Computed values

Formula; Symmetry; Case; Theory; Remark; Result
Y3Rh2; R-3, no. 148; neutral H interstitial, 30-atom simulation cell; DFT-PBEsol; -; average DOS within approximately ±0.4 eV of the Fermi level 0.648 states/eV per atom
HfZrPtTe6; P3m1, no. 156; neutral Te vacancy (site 5 of 6), 36-atom simulation cell; r2SCAN+D3(BJ); -; average DOS within approximately ±0.4 eV of the Fermi level 0.299 states/eV per atom
ordered TlGaS1.5Te0.25Se0.25; Cm, no. 8; -; mTASK; -; calculated energy band gap 1.2 eV
InAlO2; R-3m; Ti substituting for Al, 1 in 7; SG4; doubtful; substitutional energy 0.1 eV
Mo2GaC MAX phase; P63/mmc, no. 194; Se substituting for C, 1 of 8 replaced; DFT-HSE06; -; average DOS within approximately ±0.4 eV of the Fermi level 0.371 states/eV per atom
Ba2H3I; P-3m1, no. 164; Sr substituting for Ba, x_Sr = 25%; DFT-HSE06; -; "calculated widest band gap in the vicinity of the Fermi level 3.024 eV; calculated HOMO-LUMO energy gap ΔEHL 3.024 eV"
Pb2CdSeTe2; C2/m, no. 12; neutral Pb vacancy (next to 1 Se and 5 Te), 36 atoms per supercell, pure elements as reference; MS-PBEl; doubtful: it includes the strain energy of another functional's geometry; E_form 1.5 eV
Mg2RuIn(0001) surface; P63/mmc, no. 194; film 8.3 angstroms in thickness; DFT-r2SCAN; -; average DOS within approximately ±0.2 eV of the Fermi level 0.568 states/eV per atom